## GdYNb2O8 (space group I-4m2)
DFT-PBEsol results
cell volume per atom: 14.6 A^3/atom